First-principles data

crystal & symmetry & theory & C44 [GPa] & Poisson's ratio νH in the Hill approximation & longitudinal acoustic velocity (polycrystalline average) [km/s] & transverse wave speed cT in a polycrystalline solid [km/s] & Debye temperature from elastic constants [K] \\
\hline
Mg3AgCu2 & P-3m1 & PET-OMat-S (machine-learned potential) & 27.62 & 0.292 & 4.580 & 2.484 & 323.7 \\
LaZr3Al8 & P3m1 & PET-OMat-S (machine-learned potential) & 69.78 & 0.206 & 6.294 & 3.829 & 471.6 \\